## ilmenite-type NbLiO3, (10-14) surface, O-terminated, with 2 O beneath
r²SCAN results
filled surface states above valence top: 0.21 eV
tensile surface stress averaged over directions: 0.6 N/m

## Cs2KTbCl6 [Fm-3m], (110) surface, ending in 2 Cl over Cs2KTbCl2
r²SCAN+rVV10 results
remark: 4f levels left out
filled surface states above valence top: 0.35 eV
empty surface states below conduction bottom: 0.11 eV
tensile surface stress averaged over directions: 0.0 N/m

## barium aluminum fluoride BaAlF5 [P212121, orthorhombic], (100) surface, F-terminated, with F, F and F beneath
r²SCAN results
filled surface states above valence top: 0.70 eV
empty surface states below conduction bottom: 0.61 eV
tensile surface stress averaged over directions: 0.6 N/m

## titanium tantalum oxide TiTaO4 [I41md, tetragonal], (100) surface, O-terminated, with TiTaO2 beneath
r²SCAN+U results
filled surface states above valence top: 0.54 eV
tensile surface stress averaged over directions: 1.1 N/m